Formula, System, Method, Remark, He kinetic energy after reflection [eV], E_f/Ei of the scattered He [%], Angle of emergence of the backscattered He from the normal [degrees], Total scattering angle of reflected He with respect to the incident beam direction [degrees]
initially clean Si(100)-p(2×2) buckled-dimer surface with F at a coverage of 13.5 × 10¹⁴ cm⁻², "one impact of a neutral 25 eV He atom, straight down the normal, aimed 0.72 Å off the F atom sitting 1.0 Å above the top and 1.81 Å off the Si atom sitting 0.2 Å below the top, slab at 0 K", r2SCAN molecular dynamics, "not checked against measurements; one trajectory, not a mean", 6.69, 26.7, 40, 140